Calculated properties

crystal & space group & system & theory & remark & result \\
\hline
As1 Cl1 Te1 & - & sheet & PBEsol & doubtful & valence band maximum below the vacuum level 5.40 eV \\
Hg1 O3 Te1 & P-1 & Cd_Hg (5-fold site), 1 in 8 & DD-RSH-CAM & - & calculated max. energy gap near E_F 4.676 eV; calculated ε(lowest unoccupied) − ε(highest occupied) 4.676 eV \\
Cd2 Hg1 S2 Te1(100) slab & I-4m2 & 4.3 Å film & r2SCAN & - & valence band maximum below the vacuum level 5.56 eV \\
copper hafnium phosphide (Cu2HfP2) & P-3m1 & Sc_Hf, 1 in 6 & LDA & - & N(E) within ~0.4 eV of E_F 0.149 states/eV per atom \\
AuCu5 & - & (10-10) film, about 12 Å thick ({11-20} on the underlying hexagonal axes), with Ni for the outermost Cu & PBEsol & - & mean nearest-neighbour distance 2.433 Å; geometric thickness (center to center of the outermost atoms) 10.02 Å; distance from a substituent to the closest unsubstituted atom of the slab 2.319 Å \\
zirconium tantalum platinum selenide (ZrTa2Pt2Se10) & P3m1 & Bi_Pt (site 2 of 2), 1 in 6 & r²SCAN+D3(BJ)-ATM+SOC & doubtful: it includes the strain energy of another functional's geometry & substitution energy E_sub 1.63 eV \\
Mn-Ga compound Mn2Ga3 & P4/m & (110) surface plane, 8.5 Å film & HISS & - & maximum local spin moment 4.462 Bohr magnetons \\
Ca-Pd compound Ca3Pd & - & (010) film, about 10 Å thick, with Ba for the outermost Ca & r2SCAN & - & workfunction 2.24 eV \\
Hf1 Pt3 S2 Se6 & Cm & neutral Se_S (next to 1 Hf and 2 Pt), 24-atom cell, from the pure elements & PET-MAD-S 1.6+D3(BJ) (machine-learned potential) & - & formation enthalpy 0.27 eV \\
vanadium telluride (VTe4) & - & Mn_V in a sheet, 1 in 4 & HSE06 & doubtful: this k-mesh is coarse for a metal & workfunction 5.31 eV \\
Mg1 S2 Se2 Zn3 & R3m & neutral V_S (next to 4 Zn), 32-atom cell, from the pure elements & HSE06 & doubtful: it includes the strain energy of another functional's geometry & formation enthalpy 3.85 eV \\
L12 Ni3Fe & Pm-3m & Mo substituting for Fe, 25% Mo & r2SCAN & - & N(E) within ~0.4 eV of E_F 0.650 states/eV per atom; electron spin polarization in an energy window around E_F -34.20 %; total spin magnetic moment of the cell 15.11 Bohr magnetons; maximum local spin moment 3.400 Bohr magnetons \\